DFT results

| Compound | Space group | Functional | Result |
|---|---|---|---|
| TlSbF6 | R-3, #148 | HSEsol | calculated energy band gap 5.3 eV |
| Nb2MoWS6Se2 | P1 | r2SCAN-L | average DOS within approximately ±0.4 eV of the Fermi level 0.458 states/eV per atom |
| VSb3N5 | Cm, #8 | PBEsol | average DOS within approximately ±0.2 eV of the Fermi level 0.278 states/eV per atom |
| SnCd3S4 | Pm | PBEsol | lowest optical phonon frequency at Γ (imaginary shown as negative) 27.35 cm⁻¹; ⟨ε_∞⟩ 7.454; energy at which optical absorption first reaches 10 per micrometre 1.961 eV; reflectance R at λ = 589 nm 30.48 %; n at 589 nm 3.302; 589 nm extinction coefficient 0.703 |